Benchmark for CsSnI3 (P4/mbm)

Lattice constant c: lab: 6.191 Å (tetragonal perovskite, 350 K); 6.261 Å (β, tetragonal, phase stable between 351 and 426 K) | calculated: DFT (r2SCAN) 6.336 Å; DFT (PBE) 6.392 Å
Lattice constant a: lab: 8.772 Å (β, tetragonal, phase stable between 351 and 426 K); 8.718 Å (tetragonal perovskite, 350 K) | calculated: DFT (PBE) 8.748 Å; DFT (r2SCAN) 8.672 Å